Simulation summary

## LaAgSbF [P4/nmm], -3% uniaxial strain along [001], other dimensions held
HSEsol results
remark: doubtful: the gap is so narrow that the bands may be crossed or inverted
calculated minimum direct band gap: 0.126 eV

## GaNi<sub>7</sub>As<sub>2</sub> [I4/mmm]
DFT (LDA) results
DOS near E<sub>F</sub> (about ±0.2 eV): 0.473 states/eV per atom

## NiRu<sub>3</sub>WSi<sub>5</sub> [P4mm]
DFT-PBEsol results
lowest optical-branch frequency at the BZ center (negative for an imaginary mode): 64.74 cm^-1

## IrZrSi [Pnma]
HISS results
remark: doubtful: it includes the strain energy of another functional's geometry
energy relative to the P-62m phase: -22.71 meV per atom

## NiPtMoMn [Pmmm]
DFT-PBEsol results
remark: doubtful
atomic volume: 12.9 Å³/atom

## AuCuS [Cmcm]
PET-OMAD-S (machine-learned potential) results
bulk modulus B: 68 GPa

## MnAu4Mg3 [I4/mmm], +2.25% biaxial strain in the (001) plane
vdW-DF-C09 results
DOS near E<sub>F</sub> (about ±0.2 eV): 0.352 states/eV per atom
spin polarisation in the vicinity of the Fermi level: -18.20 %
largest local spin magnetic moment μ<sub>spin</sub>: 3.858 μB

## ZnNi<sub>3</sub>Y<sub>2</sub>Ge<sub>4</sub> [P-4m2], 8 GPa
hybrid DFT (HSE06) results
atomic volume: 15.3 Å³/atom

## Pt<sub>3</sub>CoFe<sub>2</sub> [Cmmm]
DFT (r2SCAN) results
ΔH<sub>f</sub>: -0.29 eV per atom

## Ru<sub>3</sub>V [Imm2]
DFT-PBEsol results
atomic volume: 13.2 Å³/atom

## CoCaC [P4/nmm]
hybrid DFT (HSE06) results
remark: doubtful: it includes the strain energy of another functional's geometry
ΔH<sub>f</sub>: 0.15 eV per atom

## Nb4Mo2Co7 [R3m], +1.2% biaxial strain in the (0001) plane
MACE-MPA-0 (machine-learned potential) results
strain energy: 3.987 meV per atom
average in-plane normal stress (+ tensile, − compressive): 3.863 GPa

## CdPbSn<sub>2</sub>Te<sub>4</sub> [Cmmm]
DFT (LDA) results
remark: doubtful: it includes the strain energy of another functional's geometry
ΔH<sub>f</sub>: -0.27 eV per atom

## SnInSb [I4mm]
DFT-PBEsol results
remark: without LO-TO splitting
maximum zone-center phonon frequency (no LO-TO splitting): 87 cm^-1

## ordered SnS<sub>1.25</sub>Te<sub>0.75</sub> [P3m1], +1% uniaxial deformation along [1-100]
HSE06+D3(BJ) results
calculated E<sub>g</sub>: 0.00 eV

## AlCo<sub>3</sub>WMo<sub>2</sub>Ge<sub>2</sub> [Pm]
DFT (r2SCAN) results
ΔH<sub>f</sub>: 0.05 eV per atom